Calculated properties

Q: What does DFT (r2SCAN) give for Ra2Pt [No. 166]?
A: The net magnetic moment μ is 0.00 μ_B/atom.

Q: What does vdW-DF-cx give for Pb2TaS2 [No. 166]?
A: The net magnetic moment μ is 0.00 μ_B/atom.

Task: estimate the r²SCAN+rVV10 result for Na5MgSnSb [No. 160].
Answer: net magnetic moment μ 0.00 μ_B/atom

Task: estimate the r²SCAN+rVV10 result for CsPdBr3 [No. 12].
Answer: net magnetic moment μ 0.00 μ_B/atom

Task: estimate the r²SCAN+rVV10 result for La2NiZnI [No. 187].
Answer: net magnetic moment μ 0.00 μ_B/atom

Task: estimate the DFT (r2SCAN) result for MgV5H6 [No. 12].
Answer: net magnetic moment μ 0.00 μ_B/atom

Q: What does DFT (r2SCAN) give for TiNiGe [Pnma]?
A: The net magnetic moment μ is 0.00 μ_B/atom.

Q: What does DFT (r2SCAN) give for CaPbO2 [No. 129]?
A: The net magnetic moment μ is 0.00 μ_B/atom.

Task: estimate the hybrid DFT (HSE06) result for CsClF4 [No. 12].
Answer: net magnetic moment μ 0.00 μ_B/atom

Task: estimate the DFT (r2SCAN) result for Li8AlN [No. 156].
Answer: net magnetic moment μ 0.00 μ_B/atom

Task: estimate the DFT (r2SCAN) result for YBiCu2S4 [No. 10].
Answer: net magnetic moment μ 0.00 μ_B/atom

Q: What does DFT (r2SCAN) give for CuInSn2P4 [I-4]?
A: The net magnetic moment μ is 0.00 μ_B/atom.

Task: estimate the DFT (r2SCAN) result for KCuS [No. 62].
Answer: net magnetic moment μ 0.00 μ_B/atom

Q: What does DFT (r2SCAN) give for NaBaCu2Sb2 [P-3m1]?
A: The net magnetic moment μ is 0.00 μ_B/atom.

Task: estimate the r²SCAN+rVV10 result for Ge2SiH [P-3].
Answer: net magnetic moment μ 0.00 μ_B/atom

Q: What does DFT (r2SCAN) give for CsK2Cu3P2 [No. 166]?
A: The net magnetic moment μ is 0.00 μ_B/atom.

Q: What does DFT (r2SCAN) give for Li7Au2N3 [No. 166]?
A: The net magnetic moment μ is 0.00 μ_B/atom.

Q: What does r²SCAN+rVV10 give for Mg2SbI [I-42d]?
A: The net magnetic moment μ is 0.00 μ_B/atom.

Q: What does DFT (r2SCAN) give for YFeIr [No. 74]?
A: The net magnetic moment μ is 0.89 μ_B/atom.

Task: estimate the r²SCAN+rVV10 result for Y2C2HCl [C2/m].
Answer: net magnetic moment μ 0.00 μ_B/atom

Q: What does DFT (r2SCAN) give for InGa2BO6 [No. 62]?
A: The net magnetic moment μ is 0.00 μ_B/atom.

Q: What does DFT (r2SCAN) give for lanthanum rhodate (LaRhO3) [No. 62]?
A: The net magnetic moment μ is 0.00 μ_B/atom.

Task: estimate the DFT (r2SCAN) result for OsPd6Pt9P2 [No. 12].
Answer: net magnetic moment μ 0.00 μ_B/atom

Task: estimate the DFT (r2SCAN) result for palladium dioxide (PdO2) [No. 136].
Answer: net magnetic moment μ 0.00 μ_B/atom